amorphous In-Zn oxide (In:Zn = 1:5), O atom (neighbours Zn at 1.89 Å (which has 3 O), Zn at 1.91 Å (4 O), In at 2.03 Å (4 O); 3.22 Å from the defect) at an O vacancy (charge +1; the missing O was bonded to 1 In and 3 Zn; nearest metals Zn at 1.3 Å, Zn at 1.7 Å, Zn at 2.3 Å, In at 2.6 Å and Zn at 3.3 Å) by r2SCAN (remark: not checked against measurements; a learned potential made the glass; it may ionize in a larger cell; this form is never the stable one in HSE06) -> contact hyperfine parameter for O-17 -21.4 MHz, ¹⁷O HFC tensor principal value of least magnitude -13.9 MHz, oxygen-17 principal hyperfine parameter A of intermediate magnitude -14.5 MHz, ¹⁷O hyperfine principal value (largest in magnitude) -35.8 MHz